Q: What does rev-vdW-DF2 give for HF(ads) → F(ads) + H(ads) on γ-TiAl(110) (Al-terminated) (remark: this method missed its lab check)?
A: The E_a from the adsorbed reactant is 0.21 eV and the E_a,app (from the gas-phase reactant) is -0.06 eV.

Task: estimate the optB88-vdW//rev-vdW-DF2 result for the formation of Mo((CH3)3CN)* and O* from MoO((CH3)3CN)* on the (111) surface of molybdenum (remark: the same calculation in rev-vdW-DF2 missed its lab check).
Answer: E_a from the adsorbed reactant 1.15 eV

Q: What does optB88-vdW//rev-vdW-DF2 give for the reaction CHOH* → COH* + H* on Ru(10-11) (remark: the same calculation in rev-vdW-DF2 missed its lab check)?
A: The E_a from the adsorbed reactant is 0.13 eV.

Task: estimate the r2SCAN+rVV10//rev-vdW-DF2 result for the reaction MoOI3* → MoI3* + O* on Si-terminated tetragonal MoSi2(112) (remark: the same calculation in rev-vdW-DF2 missed its lab check; the saddle has no imaginary mode on a rigid slab; further bonds break past the saddle).
Answer: E_a from the adsorbed reactant 0.15 eV